DFT results

the reaction MoH2(cyclo[CCHCHCHCH])(Cp)* → MoH2(Cp)* + cyclo[CCHCHCHCH]* on Mo(110) was studied in rev-vdW-DF2, where its Mo-C bond length in the transition state (breaking bond) equals 3.09 Å, its imaginary frequency of the transition state (magnitude, rigid slab) equals 92 cm⁻¹, its net QTAIM charge on the adsorbate in the transition state equals -1.37 e and its ZPE(TS) − ZPE(reactant state) equals -0.04 eV.